C substituting for one Al atom at a depth of 2.9 Å in Al-terminated NiAl(100) / rev-vdW-DF2 (remark: metastable, as a structure with a displaced host atom lies lower) / height of C relative to the top atomic plane of the clean surface: -3.50 Å / C displacement from the ideal lattice site: 0.72 Å / shortest d(C–Ni): 2.00 Å / shortest d(C–Al): 2.30 Å / Bader charge on C: -0.95 e / largest atomic displacement in the host lattice: 0.89 Å
interstitial carbon impurity just beneath the (111) face of molybdenum, 1.9 C atoms/nm², most stable site up to 2.15 Å deep / rev-vdW-DF2 / height of C relative to the top atomic plane of the clean surface: -2.34 Å / shortest d(C–Mo): 2.03 Å / Bader charge on C: -1.29 e